Calculated properties

crystal & space group & system & functional & remark & A_iso(¹¹⁵In) [MHz] & ¹¹⁵In dipolar hyperfine coupling T (A∥ = A_iso + 2T) [MHz] \\
\hline
InGaZnO4 & #10 & Mg substitutional on Zn neighboring a W substitutional on In (Mg_Zn–W_In), Ga and Zn ordered in rows, charge +2, spin 1/2, on the In site with 6 O at a mean 2.19 Å, about C1 symmetry, nucleus: In with 6 O at 2.13 to 2.29 Å, 3.35 Å from the atom with the most spin, mean of 2 alike & r²SCAN on HSE06 geometries & sensitive to the k-mesh; the isotropic part lacks core polarization & 472 & 5.15 \\